Calculated properties

formula & system & functional & remark & core-level In 3d binding-energy shift (relative to its element's mean in the defect-free film) [eV] \\
\hline
amorphous InGaZnO4 (a-InGaZnO4) & In atom (neighbours O at 2.12, 2.13, 2.14, 2.16, 2.19 and 2.24 Å; nearest metal Zn at 3.05 Å; 2.8 Å from the defect) at interstitial H (charge +1; as a hydroxyl; nearest metals Ga at 2.3 Å, In at 2.5 Å, Zn at 2.5 Å, In at 2.8 Å and In at 3.4 Å) & r²SCAN ΔSCF & not checked against measurements; a learned potential made the glass; includes a lasting rearrangement of the glass; without the cell's charged background, about 0.2 eV higher per unit of positive charge & -0.62 \\